Computed values

mTASK run on Fe2CoPtNi2 (space group P4mm), -0.8% biaxial strain in the (110) plane finished: net moment = 1.69 μB per atom
LDA (VWN) run on hexagonal Mn3Ge (space group P63/mmc), -1.5% uniaxial strain along [0001] finished: net moment = 1.57 μB per atom [measured: unstrained Mn3Ge (D0_22, I4/mmm): saturation moment per atom = 0.23 μB (298 K, composition Mn3.4Ge)]